First-principles data

| compound | symmetry | system | method | remark | result |
|---|---|---|---|---|---|
| diamond cubic Si | Fd-3m | Zn on Si's site next to interstitial Fe, in its lowest form at each charge | DFT-HSE06 | - | Ω_rel at q = 0 8.3 Å3; formation energy sensitivity to equibiaxial tensile strain in the (001) plane for the defect with charge 0, ∂E_form/∂ε -64 meV/%; strain derivative of the defect formation energy for uniaxial stress along [110] (tensile strain positive), charge state 0, minimum over defect orientations -49 meV/%; highest slope of formation energy vs. tensile strain among defect orientations, uniaxial stress along [110], charge 0 -11 meV/% |
| monoclinic ZrO2 | - | complex of a substitutional niobium impurity at the zirconium site and a substitutional gallium impurity at the zirconium site, in its lowest form at each charge | DFT-HSE06 | the pair may not be bound; not checked against measurements | relaxation volume in charge state -2 with the Fermi level at the valence band maximum -1.5 Å3; relaxation volume ΔV_rel of the -2 charge state, Fermi energy at the conduction band edge -0.4 Å3 |